Computed values

Cd3Se2Te [I-4m2] was studied in PBEsol (remark: doubtful: it relaxed to a cell whose proportions differ from the given one's by over 8%), where its V/N equals 30.1 Å^3/atom. Within optB88-vdW, bismuth at the zirconium position in trigonal ZrTi$_{2}$N$_{3}$ (zirconium titanium nitride) [P$\bar{3}$m1] (1 of 8 replaced) is found to have a density of states N(E) averaged over approximately E$_{F}$ ± 0.4 eV of 0.407 states/eV per atom. Within r²SCAN, the (10$\bar{1}$0) surface plane of C14 Laves phase CaCd$_{2}$ (d$_{slab}$ = 15.4 Å) is found to have a γ$_{surf}$ of 0.74 J/m^2. A neutral tantalum vacancy in rhombohedral TaBSe [R$\bar{3}$m] (24-atom supercell) was studied in optB88-vdW, where its density of states N(E) averaged over approximately E$_{F}$ ± 0.4 eV equals 0.314 states/eV per atom. rhombohedral SmCsSe$_{2}$ (samarium cesium selenide) [R$\bar{3}$m] was studied in PBEsol+U, where its magnetic moment equals 1.28 Bohr magnetons per atom. Within r²SCAN, the (0 0 1) surface plane of monoclinic NiCo$_{2}$Se$_{4}$ [C2/m] (d$_{slab}$ = 10.5 Å) is found to have a theoretical band gap of 0.00 eV. Within HSE06, the Cs₂ThH₂S₄ (110) surface [P-1] (9.8 Å slab) is found to have a theoretical E$_{g}$ (direct) of 3.607 eV. Within HSE06, Cu2CdSnSSe3 [Cm] is found to have a theoretical E$_{LUMO}$ − E$_{HOMO}$ of 0.742 eV. Within PBEsol, a (110) film of Ni2CuSb (about 10 Å thick) is found to have a work function of 4.71 eV. Within r²SCAN, rhodium at the nickel position in rhombohedral BaCo$_{3}$NiO$_{8}$ (barium cobalt nickel oxide) [R$\bar{3}$m] (1 of 4 replaced) is found to have a net spin magnetic moment per cell of 5 μ_B and a maximum spin magnetic moment on a single atom of 0.353 μ_B. A neutral oxygen interstitial in hexagonal CrN$_{2}$ (chromium nitride) [P6$_{3}$/mmc] (54-atom supercell) was studied in HISS, where its theoretical largest gap near E$_{F}$ equals 0.225 eV and its theoretical E$_{LUMO}$ − E$_{HOMO}$ equals 0.225 eV. Within r²SCAN, the (1 0 0) surface plane of monoclinic Y-Pt-In compound Y$_{2}$Pt$_{2}$In$_{3}$ [C2/m] (d$_{slab}$ = 9.5 Å) is found to have a γ$_{surf}$ of 1.17 J/m^2. Within PBEsol, orthorhombic Sn$_{5}$PbSiO$_{8}$ [Imm2] (far configuration) (remark: doubtful: the cells may differ in a second way, such as a distortion that only some of them made, so their differences needn't come from the stated change) is found to have a pair interaction energy (negative = attractive) of -0.071 eV. Nitrogen at the sulfur position in famatinite Cu$_{3}$SbS$_{4}$ [I$\bar{4}$2m] (6.25% N substitution) was studied in GAM, where its density of states N(E) averaged over approximately E$_{F}$ ± 0.4 eV equals 0.358 states/eV per atom. Within HSE06, a neutral V interstitial in KVS2O8 [C2/m] (36-atom cell) is found to have a theoretical largest gap near E$_{F}$ of 2.160 eV, a theoretical E$_{LUMO}$ − E$_{HOMO}$ of 0.109 eV, a net spin magnetic moment per cell of 11 μ_B and a maximum spin magnetic moment on a single atom of 2.418 μ_B. A thin (100)-oriented layer of GeTe (around 12 Å in thickness) was studied in PBEsol, where its lattice parameter a equals 4.179 Å, its b lattice parameter equals 4.179 Å, its average nearest-neighbour interatomic distance equals 2.751 Å and its distance between the outermost atomic planes equals 8.994 Å. Within r²SCAN, tungsten at the titanium position (next to 4 Ru and 4 Ti) in cubic Ti-Ru compound Ti$_{3}$Ru [Fm$\bar{3}$m] (1 of 24 replaced) is found to have a ΔE$_{sub}$ of 0.78 eV. Within HSE06, the (11$\bar{2}$0) surface plane of rhombohedral CaGeO$_{3}$ [R$\bar{3}$] (d$_{slab}$ = 10.3 Å) is found to have a theoretical band gap of 4.81 eV. Within HISS, the (0001) surface plane of hexagonal Mg-In compound Mg$_{4}$In$_{3}$ [P6$_{3}$/m] (d$_{slab}$ = 5.3 Å) is found to have a density of states N(E) averaged over approximately E$_{F}$ ± 0.2 eV of 0.481 states/eV per atom. Within r²SCAN, rhodium at the cobalt position in orthorhombic Ta-Ru-Co-Pt compound TaRuCoPt [Pmmm] (1 of 8 replaced) is found to have a ΔE$_{sub}$ of -0.77 eV. Within LDA, tetragonal Ti$_{3}$Te$_{2}$ (titanium telluride) [I4/mmm] is found to have a density of states N(E) averaged over approximately E$_{F}$ ± 0.2 eV of 0.843 states/eV per atom. monoclinic W-Mo compound W$_{7}$Mo$_{5}$ [C2/m] was studied in EAM (force field), where its Hill-averaged shear modulus G$_{H}$ equals 142.2 GPa, its modulus of elasticity (Hill average) equals 366.9 GPa, its Poisson's ratio (Hill) equals 0.290, its longitudinal wave velocity of the polycrystalline aggregate equals 5.585 km/s, its v$_{t}$ (polycrystal) equals 3.037 km/s and its Debye temperature (elastic) equals 401.5 K. Within HSE06, the (11$\bar{2}$0) surface plane of rhombohedral Cd$_{2}$Hg$_{2}$STe$_{3}$ [R3m] (d$_{slab}$ = 6.7 Å) is found to have a conduction band minimum below the vacuum level of 3.99 eV. The (0 1 0) surface plane of orthorhombic In$_{2}$AlAs$_{3}$ (indium aluminum arsenide) [Imm2] (d$_{slab}$ = 18.9 Å) was studied in PET-OMat-S (machine-learned potential), where its γ$_{surf}$ equals 0.47 J/m^2.